Computed values

hydroxylated rutile SnO2(110), with 4.7 terminal OH and 4.7 bridging OH per nm², reaction SiMe3(NMe2) → SiC5H15N(H)* (in which the surface's O-H bond parts, with what it took from the surface in brackets; SiMe3(NMe2) = (dimethylamino)trimethylsilane), lateral cell area 1.29 nm², under 10 Pa of gas by transition-state theory on optB88-vdW//r²SCAN+rVV10 (remark: r2SCAN+rVV10 missed its lab check on sticking probabilities; a lower, reacted state exists; no saddle was found; sensitive to the slab's thickness; the product can fall back, so it assumes a further step that takes 1 s; with estimated vibrations) → log10 of the net rate per site in s⁻¹, ignoring competing reactions (150 °C) -3.8, log10 of the net rate per site in s⁻¹, ignoring competing reactions (250 °C) -6.0, log10 of the net rate per site in s⁻¹, ignoring competing reactions (350 °C) -7.5, log10 of the net rate per site in s⁻¹, ignoring competing reactions (450 °C) -8.6
amorphous Al2O3 with 7.2 OH per nm², reaction CF3COOH → C2O2F3* + H*, 1.11 nm² cell, gas at 10 Pa by transition-state theory on HSE06-D3(BJ)//r²SCAN+rVV10 (remark: r2SCAN+rVV10 missed its lab check on sticking probabilities; no saddle was found; one patch of a glass that a learned potential made; the product can fall back, so it assumes a further step that takes 1 s; the slab has a lower form) → log10 of the net rate per site in s⁻¹, ignoring competing reactions (150 °C) 4.3, log10 of the net rate per site in s⁻¹, ignoring competing reactions (250 °C) 1.6, log10 of the net rate per site in s⁻¹, ignoring competing reactions (350 °C) -0.9, log10 of the net rate per site in s⁻¹, ignoring competing reactions (450 °C) -2.7
SiOCH, modeled as methylated amorphous SiO<sub>2</sub> with 2.8 Si-CH<sub>3</sub> and 1.4 OH per nm², reaction O-H* + Ru(dmbd)(CO)3 → O-Ru(CO)3(dmbd·H)* (Ru(dmbd)(CO)3 = tricarbonyl(2,3-dimethylbutadiene)ruthenium) at a full inhibitor layer of (dimethylamino)trimethylsilane (bound by SiMe3(NMe2) + H* → SiC3H9* + C2H7N; 0.7 per nm²), lateral cell area 1.45 nm², under 10 Pa of gas by transition-state theory on ωB97M-V//r²SCAN+rVV10 (remark: not checked against measurements; an unconfirmed saddle; one patch of a glass that a learned potential made; the product can fall back, so it assumes a further step that takes 1 s; the slab may have a lower form; with estimated vibrations) → log10 of the net rate per site in s⁻¹, ignoring competing reactions (150 °C) -18.4, log10 of the net rate per site in s⁻¹, ignoring competing reactions (250 °C) -17.0, log10 of the net rate per site in s⁻¹, ignoring competing reactions (350 °C) -16.7
NH<sub>2</sub>/NH-terminated amorphous Si<sub>3</sub>N<sub>4</sub> (4.3 NH<sub>2</sub>/nm², 4.3 NH/nm²), reaction N-H* + MoO2Cl2 → N-MoO2Cl* + HCl at a full inhibitor layer of butanoic acid (bound by nPrCOOH + NH2* → C4H7O2* + NH3; 4.3 per nm²), less one molecule per cell,, lateral cell area 1.16 nm², under 10 Pa of gas by transition-state theory on HSE06-D3(BJ)//r²SCAN+rVV10 (remark: not checked against measurements; its edge-sharing tetrahedra may be unusually reactive; one patch of a glass that a learned potential made; the slab has a lower form; with estimated vibrations) → log10 of the net rate per site in s⁻¹, ignoring competing reactions (250 °C) -4.8, log10 of the net rate per site in s⁻¹, ignoring competing reactions (400 °C) -3.9, log10 of the net rate per site in s⁻¹, ignoring competing reactions (550 °C) -3.3
bare W(110), reaction SiH2(NEt2)2 → SiH(NEt2)2* + H* (SiH2(NEt2)2 = bis(diethylamino)silane) at a full inhibitor layer of (dimethylamino)trimethylsilane (bound by SiMe3(NMe2) → SiC5H14N* + ½ H2; 2.0 per nm²), less one molecule per cell,, 1.48 nm² cell, gas at 10 Pa by transition-state theory on rev-vdW-DF2//r²SCAN+rVV10 (remark: not checked against measurements; assumes that the H is carried off; with estimated vibrations) → log10 of the net rate per site in s⁻¹, ignoring competing reactions (150 °C) 4.3, log10 of the net rate per site in s⁻¹, ignoring competing reactions (250 °C) 4.2, log10 of the net rate per site in s⁻¹, ignoring competing reactions (350 °C) 4.2
clean Ru(0001), reaction Ru(chd)(CO)3 → Ru(chd)(CO)3* (between the inhibitors; Ru(chd)(CO)3 = tricarbonyl(1,3-cyclohexadiene)ruthenium) at a full inhibitor layer of butanal (bound by butanal → C4H7O* + ½ H2; 3.8 per nm²), less one molecule per cell,, lateral cell area 1.57 nm², under 10 Pa of gas by transition-state theory on optB88-vdW//r²SCAN+rVV10 (remark: not checked against measurements; from a constrained structure, not a true saddle; the inhibitors move aside, over an unknown barrier; the top may be a constrained point on the way into the layer; with estimated vibrations) → log10 of the net rate per site in s⁻¹, ignoring competing reactions (150 °C) -2.7, log10 of the net rate per site in s⁻¹, ignoring competing reactions (250 °C) -2.9, log10 of the net rate per site in s⁻¹, ignoring competing reactions (350 °C) -3.0
bare Mo(110), reaction MoO2Cl2 → MoO2Cl* + Cl* at a full inhibitor layer of trimethylamine (bound by NMe3 → C3H8N* + ½ H2; 3.3 per nm²), 1.54 nm² cell, gas at 10 Pa by transition-state theory on rev-vdW-DF2//r²SCAN+rVV10 (remark: not checked against measurements; the product can fall back, so it assumes a further step that takes 1 s; with estimated vibrations) → log10 of the net rate per site in s⁻¹, ignoring competing reactions (250 °C) -4.8, log10 of the net rate per site in s⁻¹, ignoring competing reactions (400 °C) -3.8, log10 of the net rate per site in s⁻¹, ignoring competing reactions (550 °C) -3.1
a-Ta<sub>2</sub>O<sub>5</sub> slab with 4.7 surface OH per nm², reaction O-[C5H13O2Si]* + HfCl4 → O-HfCl3* + [C5H13O2Si]Cl at a full inhibitor layer of trimethoxy(propyl)silane (bound by Si(nPr)(OMe)3 + H* → SiC5H13O2* + CH4O; 1.6 per nm²), lateral cell area 1.27 nm², under 10 Pa of gas by transition-state theory on r²SCAN+rVV10 (remark: not checked against measurements; one patch of a glass that a learned potential made; the slab has a lower form; with estimated vibrations) → log10 of the net rate per site in s⁻¹, ignoring competing reactions (150 °C) -9.1, log10 of the net rate per site in s⁻¹, ignoring competing reactions (250 °C) -4.9, log10 of the net rate per site in s⁻¹, ignoring competing reactions (350 °C) -3.3
bare TiN(100), reaction thiophene → C4H3S* + H* (by C-H scission, with the H going to the surface's N), 1.16 nm² cell, gas at 10 Pa by transition-state theory on optB88-vdW//r²SCAN+rVV10 (remark: r2SCAN+rVV10 missed its lab check on sticking probabilities; its electronic state is in doubt; the product can fall back, so it assumes a further step that takes 1 s; with estimated vibrations) → log10 of the net rate per site in s⁻¹, ignoring competing reactions (150 °C) -15.9, log10 of the net rate per site in s⁻¹, ignoring competing reactions (250 °C) -15.4, log10 of the net rate per site in s⁻¹, ignoring competing reactions (350 °C) -15.0, log10 of the net rate per site in s⁻¹, ignoring competing reactions (450 °C) -14.8
a-TiO<sub>2</sub> slab with 4.1 surface OH per nm², reaction [C4H9S]* + TiCl4 → Cl* + [C4H9S]TiCl3 at a full inhibitor layer of butanethiol (bound by BuSH + OH* → C4H9S* + H2O; 2.7 per nm²), less one molecule per cell,, lateral cell area 1.46 nm², under 10 Pa of gas by transition-state theory on r²SCAN+rVV10 (remark: not checked against measurements; in the adsorbed product the ligand only bridges to the surface; no saddle was found; one patch of a glass that a learned potential made; the products lie above the transition state; with estimated vibrations) → log10 of the net rate per site in s⁻¹, ignoring competing reactions (150 °C) -1.8, log10 of the net rate per site in s⁻¹, ignoring competing reactions (250 °C) 2.3, log10 of the net rate per site in s⁻¹, ignoring competing reactions (350 °C) 4.0
clean Cu(111), reaction [C8H20NSi]* + HfCp(NMe2)3 → NMe2* + [C8H20NSi]Hf(C5H5)(NMe2)2* (HfCp(NMe2)3 = (cyclopentadienyl)tris(dimethylamido)hafnium) at a full inhibitor layer of butyl(dimethylamino)dimethylsilane (bound by SiMe2(nBu)(NMe2) → SiC8H20N* + ½ H2; 1.3 per nm²), lateral cell area 1.48 nm², under 10 Pa of gas by transition-state theory on optB88-vdW//r²SCAN+rVV10 (remark: not checked against measurements; a structure isn't fully relaxed; from a constrained structure, not a true saddle; the final products' energy is unknown; with estimated vibrations) → log10 of the net rate per site in s⁻¹, ignoring competing reactions (150 °C) -22.0, log10 of the net rate per site in s⁻¹, ignoring competing reactions (250 °C) -18.3, log10 of the net rate per site in s⁻¹, ignoring competing reactions (350 °C) -15.8
amorphous HfO2 with 6.7 OH per nm², carrying the product of MoOCl4 → MoOCl3* + Cl*, reaction MoOCl3* + H2 → MoHOCl2* + HCl, 1.19 nm² cell, gas at 10 Pa by transition-state theory on r²SCAN+rVV10 (remark: not checked against measurements; a lower path may exist; one patch of a glass that a learned potential made; other bonds change too; the precursor's own reaction is doubtful; the reference surface relaxed to a lower form) → log10 of the net rate per site in s⁻¹, ignoring competing reactions (150 °C) -12.0, log10 of the net rate per site in s⁻¹, ignoring competing reactions (250 °C) -9.3, log10 of the net rate per site in s⁻¹, ignoring competing reactions (350 °C) -7.4, log10 of the net rate per site in s⁻¹, ignoring competing reactions (450 °C) -6.0
Si(100)-(2×1), with one Cl on each dimer atom, reaction Cl* + SiH3Me → H* + SiH2MeCl (SiH3Me = methylsilane), 1.18 nm² cell, gas at 10 Pa by transition-state theory on r²SCAN+rVV10 (remark: this method missed its lab check on sticking probabilities) → log10 of the net rate per site in s⁻¹, ignoring competing reactions (150 °C) -15.4, log10 of the net rate per site in s⁻¹, ignoring competing reactions (250 °C) -12.3, log10 of the net rate per site in s⁻¹, ignoring competing reactions (350 °C) -10.2, log10 of the net rate per site in s⁻¹, ignoring competing reactions (450 °C) -8.6